DFT results

[HSE06] CaSrB12O8N8 (Pc): calculated smallest direct band-gap energy Eg,dir = 5.93 eV
[r2SCAN+U] Ta2CrMg2O8 (P-1) (remark: without scattering by spins): κL along a at room temperature (BTE, r2SCAN+U) = 5.52 W/m·K, lattice thermal conductivity along the b axis at room temperature (BTE, r2SCAN+U) = 4.31 W/m·K, lattice thermal conductivity along the c axis at room temperature (BTE, r2SCAN+U) = 3.79 W/m·K, phonon thermal conductivity κph in the direction where it is highest, from the Boltzmann equation with r2SCAN+U at room temperature = 5.74 W/m·K, average κL at room temperature without isotope scattering (r2SCAN+U, phonon BTE) = 4.46 W/m·K
[r2SCAN+U] FeMn2O3 (C2/m): formation energy = -1.8 eV per atom
[HSE06] Al4GaAs5 (I-4): net spin moment = 0.0 μB per atom
[r²SCAN] SnAg3Li6 (P4/mmm): D_calc = 4.78 g cm⁻³, energy above the lowest-energy combination of other phases = 94 meV/atom, cohesive energy per atom = 2.31 eV per atom, density of states at the Fermi energy = 0.32 per eV per atom
[HSE06] IrTaSi (Pnma), non-spin-polarized: calculated VBM–CBM gap = 0.0 eV
[r²SCAN] Ta2Zn3Al14Ge (P4/nmm): bulk modulus K = 104 GPa
[r²SCAN] Ga3Mg8BaK3F24 (Pm-3m): formation energy = -3.4 eV per atom
[the bands' velocities (r2SCAN, with PBEsol's spin-orbit correction)] YTaB4 (P6/mmm), spin-orbit: if heavy: unscreened plasma frequency ωp from the r²SCAN functional = 4.47 eV
[r²SCAN] RuIr2ZnGa2Ge2 (Pnna), (103) surface: WF = 4.5 eV
[r2SCAN+U] TiPt2O6(001) surface (C2/m): E_surf = 1.0 J/m²
[optB86b-vdW] InTeI (Pmmn): D_calc = 5.20 g cm⁻³, energy above the lowest-energy combination of other phases = 101 meV/atom, density of states at the Fermi energy = 0.05 per eV per atom [measured: InTeI (monoclinic, P21/c): density 5.07 g/cm³ (experimental density, not X-ray)]
[r²SCAN] LaMg2N2 (P-3m1): bulk modulus K = 118 GPa
[r2SCAN, from the optical spectrum] CuPbOSe (P4/nmm): Drude plasma energy ħω_p = 2.78 eV
[r²SCAN] NbMnYO6 (Cm) (remark: without LO-TO splitting): highest-frequency Γ mode without LO–TO splitting = 806 1/cm
[r²SCAN] Ag2CdGeTe4 (I-42m): formation energy = -0.2 eV per atom